When the ligand transfer F* + TiBr4 → Br* + TiFBr3, which hands Br to a top Si atom (originally bonded to 3 O and 1 F) on α-cristobalite SiO2(101), θ(F) = 4.9 nm⁻² (1.63 nm² cell) is calculated with HSE06-D3(BJ)//r2SCAN+rVV10 (remark: r2SCAN+rVV10 missed its lab check on barriers), the intrinsic barrier from the adsorbed state is 1.33 eV, the TS energy relative to separated reactants is 0.83 eV, the barrier for the reverse step, starting from the adsorbed products is 1.05 eV and the Ea,overall (largest rise from any state to a later one, incl. desorption) is 1.33 eV.